{"compound": "Si + Ti system (two neutral atoms in free space)", "system": "lowest-lying state found, measured from the free-atom dissociation limit", "method": "scalar-relativistic LDA", "remark": "not checked against measurements", "energy relative to the separated atoms at R = 1 Å [eV]": 66.95, "energy relative to the separated atoms at R = 1.1 Å [eV]": 40.79, "energy relative to the separated atoms at R = 1.2 Å [eV]": 24.67, "energy relative to the separated atoms at R = 1.3 Å [eV]": 14.81, "energy relative to the separated atoms at R = 1.4 Å [eV]": 8.659, "energy relative to the separated atoms at R = 1.5 Å [eV]": 4.277}
{"compound": "Ru + Au system (two neutral atoms in free space)", "system": "lowest-lying state found, measured from the free-atom dissociation limit", "method": "scalar-relativistic LDA", "remark": "not checked against measurements", "energy relative to the separated atoms at R = 1.5 Å [eV]": 23.57, "energy relative to the separated atoms at R = 1.6 Å [eV]": 13.72, "energy relative to the separated atoms at R = 1.8 Å [eV]": 3.264, "energy relative to the separated atoms at R = 2 Å [eV]": -1.092, "energy relative to the separated atoms at R = 2.2 Å [eV]": -2.803, "energy relative to the separated atoms at R = 2.4 Å [eV]": -3.188}
{"compound": "an isolated pair of neutral Cu and As atoms", "system": "lowest electronic state found, relative to the separate atoms", "method": "scalar-relativistic LDA", "remark": "not checked against measurements", "energy relative to the separated atoms at R = 2 Å [eV]": -2.889}
{"compound": "S + Tl system (two neutral atoms in free space)", "system": "lowest-lying state found, measured from the free-atom dissociation limit", "method": "scalar-relativistic Hartree-Fock", "remark": "not checked against measurements", "energy relative to the separated atoms at R = 0.3 Å [eV]": 7629.5, "energy relative to the separated atoms at R = 0.35 Å [eV]": 5153.1, "energy relative to the separated atoms at R = 0.4 Å [eV]": 3591.5, "energy relative to the separated atoms at R = 0.45 Å [eV]": 2556.9, "energy relative to the separated atoms at R = 0.5 Å [eV]": 1862.7, "energy relative to the separated atoms at R = 0.6 Å [eV]": 1057.3}
{"compound": "an isolated pair of neutral P and Os atoms", "system": "lowest electronic state found, relative to the separate atoms", "method": "scalar-relativistic r2SCAN", "remark": "not checked against measurements; lacks spin-orbit coupling, which matters here", "energy relative to the separated atoms at R = 1.5 Å [eV]": 6.633, "energy relative to the separated atoms at R = 1.6 Å [eV]": 1.574, "energy relative to the separated atoms at R = 1.8 Å [eV]": -3.211, "energy relative to the separated atoms at R = 2 Å [eV]": -4.238}
{"compound": "S + Mo system (two neutral atoms in free space)", "system": "lowest-lying state found, measured from the free-atom dissociation limit", "method": "scalar-relativistic Hartree-Fock", "remark": "not checked against measurements", "energy relative to the separated atoms at R = 1.8 Å [eV]": 1.817, "energy relative to the separated atoms at R = 2 Å [eV]": -0.374}
{"compound": "Cu + Rb system (two neutral atoms in free space)", "system": "lowest-lying state found, measured from the free-atom dissociation limit", "method": "scalar-relativistic LDA", "remark": "not checked against measurements", "energy relative to the separated atoms at R = 2 Å [eV]": -0.404, "energy relative to the separated atoms at R = 2.2 Å [eV]": -1.351, "energy relative to the separated atoms at R = 2.4 Å [eV]": -1.830}
{"compound": "an isolated pair of neutral Be and In atoms", "system": "lowest electronic state found, relative to the separate atoms", "method": "scalar-relativistic r2SCAN", "remark": "not checked against measurements", "energy relative to the separated atoms at R = 0.9 Å [eV]": 61.97, "energy relative to the separated atoms at R = 1 Å [eV]": 40.37, "energy relative to the separated atoms at R = 1.1 Å [eV]": 27.04, "energy relative to the separated atoms at R = 1.2 Å [eV]": 18.42, "energy relative to the separated atoms at R = 1.3 Å [eV]": 12.62, "energy relative to the separated atoms at R = 1.4 Å [eV]": 8.592}
{"compound": "Na + Os system (two neutral atoms in free space)", "system": "lowest-lying state found, measured from the free-atom dissociation limit", "method": "scalar-relativistic Hartree-Fock", "remark": "not checked against measurements", "energy relative to the separated atoms at R = 0.25 Å [eV]": 7970.0, "energy relative to the separated atoms at R = 0.3 Å [eV]": 5075.7, "energy relative to the separated atoms at R = 0.35 Å [eV]": 3389.0, "energy relative to the separated atoms at R = 0.4 Å [eV]": 2358.7, "energy relative to the separated atoms at R = 0.45 Å [eV]": 1689.0, "energy relative to the separated atoms at R = 0.5 Å [eV]": 1227.3}
{"compound": "Ne + Cd system (two neutral atoms in free space)", "system": "lowest-lying state found, measured from the free-atom dissociation limit", "method": "scalar-relativistic PBE0", "remark": "not checked against measurements", "energy relative to the separated atoms at R = 0.5 Å [eV]": 953.6, "energy relative to the separated atoms at R = 0.6 Å [eV]": 536.7, "energy relative to the separated atoms at R = 0.7 Å [eV]": 320.1, "energy relative to the separated atoms at R = 0.8 Å [eV]": 200.0, "energy relative to the separated atoms at R = 0.9 Å [eV]": 129.6, "energy relative to the separated atoms at R = 1 Å [eV]": 85.67}
{"compound": "an isolated pair of neutral As and Ta atoms", "system": "lowest electronic state found, relative to the separate atoms", "method": "scalar-relativistic PBE0", "remark": "not checked against measurements", "energy relative to the separated atoms at R = 0.35 Å [eV]": 8308.4, "energy relative to the separated atoms at R = 0.4 Å [eV]": 5630.8, "energy relative to the separated atoms at R = 0.45 Å [eV]": 3954.2, "energy relative to the separated atoms at R = 0.5 Å [eV]": 2844.2, "energy relative to the separated atoms at R = 0.6 Å [eV]": 1502.0, "energy relative to the separated atoms at R = 0.7 Å [eV]": 824.2}
{"compound": "F + Co system (two neutral atoms in free space)", "system": "lowest-lying state found, measured from the free-atom dissociation limit", "method": "scalar-relativistic LDA", "remark": "not checked against measurements", "energy relative to the separated atoms at R = 0.4 Å [eV]": 946.0, "energy relative to the separated atoms at R = 0.45 Å [eV]": 654.0, "energy relative to the separated atoms at R = 0.5 Å [eV]": 460.0, "energy relative to the separated atoms at R = 0.6 Å [eV]": 241.1, "energy relative to the separated atoms at R = 0.7 Å [eV]": 135.5, "energy relative to the separated atoms at R = 0.8 Å [eV]": 79.09}
{"compound": "Sc + Rb system (two neutral atoms in free space)", "system": "lowest-lying state found, measured from the free-atom dissociation limit", "method": "scalar-relativistic PBE0", "remark": "not checked against measurements", "energy relative to the separated atoms at R = 2 Å [eV]": 3.890, "energy relative to the separated atoms at R = 2.2 Å [eV]": 2.005, "energy relative to the separated atoms at R = 2.4 Å [eV]": 1.049, "energy relative to the separated atoms at R = 2.6 Å [eV]": 0.516, "energy relative to the separated atoms at R = 2.8 Å [eV]": 0.197, "energy relative to the separated atoms at R = 3 Å [eV]": 0.015}
{"compound": "Sc + Os system (two neutral atoms in free space)", "system": "lowest-lying state found, measured from the free-atom dissociation limit", "method": "scalar-relativistic LDA", "remark": "not checked against measurements; lacks spin-orbit coupling, which matters here", "energy relative to the separated atoms at R = 1 Å [eV]": 126.1, "energy relative to the separated atoms at R = 1.1 Å [eV]": 73.52, "energy relative to the separated atoms at R = 1.2 Å [eV]": 41.28, "energy relative to the separated atoms at R = 1.3 Å [eV]": 21.24, "energy relative to the separated atoms at R = 1.4 Å [eV]": 8.956, "energy relative to the separated atoms at R = 1.5 Å [eV]": 1.671}
{"compound": "an isolated pair of neutral Ge and Bi atoms", "system": "lowest electronic state found, relative to the separate atoms", "method": "scalar-relativistic CCSD(T)", "remark": "not checked against measurements", "energy relative to the separated atoms at R = 0.8 Å [eV]": 596.5, "energy relative to the separated atoms at R = 0.9 Å [eV]": 365.6, "energy relative to the separated atoms at R = 1 Å [eV]": 226.0}
{"compound": "an isolated pair of neutral Li and Xe atoms", "system": "lowest electronic state found, relative to the separate atoms", "method": "scalar-relativistic MP2", "remark": "not checked against measurements; less sure, as one determinant describes the pair poorly", "energy relative to the separated atoms at R = 0.1 Å [eV]": 10757.9}
{"compound": "Mg + Cd system (two neutral atoms in free space)", "system": "lowest-lying state found, measured from the free-atom dissociation limit", "method": "scalar-relativistic CCSD(T)", "remark": "not checked against measurements", "energy relative to the separated atoms at R = 0.5 Å [eV]": 1109.8, "energy relative to the separated atoms at R = 0.6 Å [eV]": 633.1, "energy relative to the separated atoms at R = 0.7 Å [eV]": 387.1, "energy relative to the separated atoms at R = 0.8 Å [eV]": 249.3, "energy relative to the separated atoms at R = 0.9 Å [eV]": 161.8, "energy relative to the separated atoms at R = 1 Å [eV]": 103.7}
{"compound": "an isolated pair of neutral Fe and Cs atoms", "system": "lowest electronic state found, relative to the separate atoms", "method": "scalar-relativistic MP2", "remark": "not checked against measurements; less sure, as one determinant describes the pair poorly; far from CCSD(T), as second order isn't enough", "energy relative to the separated atoms at R = 1.8 Å [eV]": 3.834}
{"compound": "Sb + I system (two neutral atoms in free space)", "system": "lowest-lying state found, measured from the free-atom dissociation limit", "method": "scalar-relativistic ωB97M-V", "remark": "not checked against measurements", "energy relative to the separated atoms at R = 0.8 Å [eV]": 780.0, "energy relative to the separated atoms at R = 0.9 Å [eV]": 497.6, "energy relative to the separated atoms at R = 1 Å [eV]": 318.1, "energy relative to the separated atoms at R = 1.1 Å [eV]": 207.0, "energy relative to the separated atoms at R = 1.2 Å [eV]": 137.8, "energy relative to the separated atoms at R = 1.3 Å [eV]": 93.49}
{"compound": "an isolated pair of neutral V and Te atoms", "system": "lowest electronic state found, relative to the separate atoms", "method": "scalar-relativistic r2SCAN", "remark": "not checked against measurements", "energy relative to the separated atoms at R = 0.7 Å [eV]": 626.1, "energy relative to the separated atoms at R = 0.8 Å [eV]": 392.0, "energy relative to the separated atoms at R = 0.9 Å [eV]": 257.7}
{"compound": "H + Pt system (two neutral atoms in free space)", "system": "lowest-lying state found, measured from the free-atom dissociation limit", "method": "scalar-relativistic LDA", "remark": "not checked against measurements", "energy relative to the separated atoms at R = 0.07 Å [eV]": 8431.7, "energy relative to the separated atoms at R = 0.1 Å [eV]": 4795.9, "energy relative to the separated atoms at R = 0.125 Å [eV]": 3275.8, "energy relative to the separated atoms at R = 0.15 Å [eV]": 2337.9, "energy relative to the separated atoms at R = 0.2 Å [eV]": 1295.7, "energy relative to the separated atoms at R = 0.25 Å [eV]": 789.3}
{"compound": "As + Os system (two neutral atoms in free space)", "system": "lowest-lying state found, measured from the free-atom dissociation limit", "method": "scalar-relativistic r2SCAN", "remark": "not checked against measurements; lacks spin-orbit coupling, which matters here", "energy relative to the separated atoms at R = 1.6 Å [eV]": 7.200, "energy relative to the separated atoms at R = 1.8 Å [eV]": -0.763, "energy relative to the separated atoms at R = 2 Å [eV]": -3.272}
{"compound": "an isolated pair of neutral Ne and V atoms", "system": "lowest electronic state found, relative to the separate atoms", "method": "scalar-relativistic MP2", "remark": "not checked against measurements", "energy relative to the separated atoms at R = 1.5 Å [eV]": 5.027, "energy relative to the separated atoms at R = 1.6 Å [eV]": 3.141, "energy relative to the separated atoms at R = 1.8 Å [eV]": 1.260, "energy relative to the separated atoms at R = 2 Å [eV]": 0.554, "energy relative to the separated atoms at R = 2.2 Å [eV]": 0.284, "energy relative to the separated atoms at R = 2.4 Å [eV]": 0.168}
{"compound": "Ge + Os system (two neutral atoms in free space)", "system": "lowest-lying state found, measured from the free-atom dissociation limit", "method": "scalar-relativistic MP2", "remark": "not checked against measurements; lacks spin-orbit coupling, which matters here; less sure, as one determinant describes the pair poorly", "energy relative to the separated atoms at R = 1.3 Å [eV]": 43.34}